Calculated properties

According to r2SCAN+U, Fe₃OF₅ [C2/m] has a magnetization M of 0.1 μ_B/atom.
At the r2SCAN level, Y6Co2Sb [Immm] shows a magnetization M of 0.0 μ_B/atom.